Computed values

Calculations on Hf_Sc (next to 10 In and 2 Sc) in triclinic Sc3In7 [P-1, #2] (on 1 of 9 sublattice sites) with TM yield a DOS within ~0.4 eV of EF of 0.505 states/eV per atom.
With PET-OMAD-S (machine-learned potential), we obtain for Cu2Al [P-3m1] a ΔEf of -0.2 eV/atom. As measured, Cu2Al (phase not stated) has a formation enthalpy of -16.5 kcal/mol (298 K).
Calculations on the (110) surface of Ge2SbTe4 [C2/m] (11.6 Å film) with r2SCAN meta-GGA yield a surface energy per unit area of 0.2 J m-2.
With GGA-PBEsol, we obtain for Li_Mg in orthorhombic Sr4Mg3 [Cmmm, #65] (on 1 of 12 sublattice sites) a ΔE_sub of 0.1 eV.
With r²SCAN+SOC, we obtain for a tetragonal Ta3Nb4(110) slab [I4/mmm, #139] (d_slab = 7.0 Å) a DOS within ~0.2 eV of EF of 1.217 states/eV per atom.
Calculations on rhombohedral Ni3Fe [R-3m, #166] with HSE12s yield a net magnetic moment μ of 1.4 μB per atom. Measurements on Ni3Fe (Cu3Au type, Pm-3m) find a saturation moment per atom of 1.2 μB (ordered, approximate).
Calculations on WAlO4 [I41/a] with GGA-PBEsol yield a DOS within ~0.4 eV of EF of 0.458 states/eV per atom.
Calculations on a vanadium-on-Ta substitution (site 3 of 3) in rhombohedral Ta3WO6 [R3, #146] (on 1 of 12 sublattice sites) with GGA-PBEsol yield a spin polarisation in the vicinity of the Fermi level of 1.01 %, a net spin magnetization integrated over the cell of 1.576 μ_B and a highest spin magnetic moment among all atomic sites of 1.448 μ_B.
With r2SCAN meta-GGA, we obtain for a tetragonal Au4In(100) slab [I4/m, #87] (d_slab = 13.2 Å) a calculated bandgap of 0.0 eV.
Calculations on orthorhombic Pt4ZnAu3 [Fmm2, #42] with r2SCAN meta-GGA yield an average bond length from Au to its 12 closest atoms of 2.835 Å.
Calculations on the (010) surface of Ru3CuAl6 [Amm2] (8.7 Å film) with DFT-LDA (remark: doubtful: it includes the strain energy of another functional's geometry) yield a surface energy per unit area of 1.8 J m-2.
Calculations on a hexagonal Ag5Al(10-10) slab [P-62m, #189] (d_slab = 4.3 Å) with HSEsol yield a DOS within ~0.2 eV of EF of 0.192 states/eV per atom.